monoclinic HfO2 (P2_1/c, #14), C_O-La_Hf pair, on the O site with 3 Hf neighbours at a mean 2.08 Å, net spin 2 μB at charge +1 and 1 μB at charge 0, in a metastable form at charge 0
functional: DD-r²SCAN
remark: it has rearranged away from the named sites; one charge is never the lowest (negative U); such values missed their lab check
vertical optical emission energy, conduction band to defect, charge +1 before capture: 1.90 eV
Franck-Condon photoionization energy for electron release from charge 0: 4.30 eV

amorphous SiO2 with 4.1 OH per nm², band of the bend of OH bonded to Si (mixed with the motion of the slab's own bonds; the 3rd highest in wavenumber of 3 such; 2 modes per cell) at the reacting site after the step O-H* + O-MoOCl3* → (O)2MoOCl2* + HCl (earlier: MoOCl4 binds at O-H and loses Cl as HCl), 1.5 nm² cell
functional: r²SCAN+rVV10
remark: such values missed their lab check in r2SCAN+rVV10; one small patch, and a learned potential made the glass; the product may have lower forms
intensity-weighted average harmonic wavenumber: 858 cm-1